interstitial O near the interface of SiO2 on 4H-SiC(11-20), 0.0 Å into the amorphous SiO2 from interface 1, bonded to 3 Si at charge +2, bonded to 2 Si at charge -2 by HSE (remark: one site in one model; includes a wider rearrangement of the stack; the defect moves or rebonds away from this site; its depth differs with its charge; this method missed its lab check) -> effective correlation energy U_eff at charge state +1 -0.65 eV, effective correlation energy U_eff at charge state 0 2.83 eV